DFT results

evGW@r²SCAN run on RbI3 (rubidium triiodide) (space group Pnma, no. 62), Cs_Rb, 1 out of 8 finished: computed widest gap near the Fermi level = 4.327 eV, computed gap between filled and empty levels = 4.327 eV
HSE06 run on CoPt (space group P-3m1), (10-10) surface, 6.9 Å film (remark: doubtful: the cells may differ in a second way, such as a distortion that only some of them made, so their differences needn't come from the stated change) finished: magnetic moment = 1.2 μB/atom
HSE06 run on Ga4NP3 (space group P3m1, no. 156), P_Ga[0] (site 2 of 4), 32-atom simulation cell finished: computed widest gap near the Fermi level = 0.207 eV, computed gap between filled and empty levels = 0.000 eV
MEAM (force field) run on Cr2Co5Ni (space group I4/mmm, no. 139) finished: transverse speed of sound in a polycrystal = 2.973 km/s, elastic Debye temperature = 445.5 K
vdW-DF-cx run on RhCu5 (space group P4/mmm, no. 123) finished: density of states within about 0.2 eV of the Fermi level = 0.667 states/eV per atom
HSE06 run on V9Te7Se (space group P1, no. 1) (remark: doubtful: it includes the strain energy of another functional's geometry) finished: formation energy = -0.5 eV/atom
HSE06 run on Ag9Cu (space group P4/mmm, no. 123), (110) surface, d_slab = 6.1 Å (remark: doubtful: it includes the strain energy of another functional's geometry) finished: surface energy = 0.9 J/m2
DD-RSH-CAM run on ordered TiPtGe0.25Si0.75 (space group I-42m, no. 121), Pt_Ti[0] (site 2 of 2), 24-atom simulation cell finished: computed widest gap near the Fermi level = 0.545 eV, computed gap between filled and empty levels = 0.000 eV
PBEsol run on In3Sn4 (space group I4/mmm, no. 139), Si_In (next to 8 In and 4 Sn), 1 out of 15 finished: lattice constant a = 3.558 Å, lattice constant c = 28.56 Å, mean distance from the doped site to its 12 nearest neighbours = 3.245 Å, change in volume per atom = -1.044 %
MACE-MPA-0 (machine-learned potential) run on Ti4W4Co4Ni3Pt (space group Immm, no. 71) finished: bulk modulus = 216 GPa
r²SCAN run on Ba4BiSe2 (space group I4_1/amd, no. 141), P_Se, 1 out of 8 finished: density of states within about 0.4 eV of the Fermi level = 0.609 states/eV per atom
HSE06 run on CuO (copper(II) oxide) (space group I4/m, no. 87) finished: density of states within about 0.4 eV of the Fermi level = 0.401 states/eV per atom
MS0 run on CaPdMnGe2 (space group I-4m2, no. 119), (100) surface, d_slab = 8.3 Å finished: density of states within about 0.2 eV of the Fermi level = 0.540 states/eV per atom, largest spin moment on one atom = 3.927 μB
HSE06 run on Y3AuAl3Ge2 (space group P-62m, no. 189), (10-10) surface, d_slab = 12.1 Å finished: computed band gap = 0.0 eV
r²SCAN+rVV10 run on La2FeAlO6 (space group I4/m), (100) surface, 8.1 Å film (remark: not the ground state; doubtful: it includes the strain energy of another functional's geometry) finished: surface energy = 1.4 J/m2
PBEsol run on SrCaZnPAs (space group Cmc2_1, no. 36), Zn_P[0], 30-atom simulation cell (remark: doubtful: the result may have an error that comes from the set-up or the analysis) finished: largest spin moment on one atom = 0.129 μB